DFT results

* amorphous InGaZnO4 of low density (5.53 g/cm³), O atom (bonded to 3 In; 2.77 Å from the defect) at an O vacancy holding two H (charge +2; as one H on metal and a hydroxyl; the missing O was bonded to 1 In, 1 Ga and 1 Zn; nearest metals Zn at 1.9 Å, In at 2.1 Å, Ga at 2.7 Å, Zn at 3.4 Å and Zn at 3.4 Å): HSE06 on r²SCAN geometries (remark: such values missed their lab check; a learned potential made the glass) ¹⁷O quadrupole coupling constant (C_Q) 4.64 MHz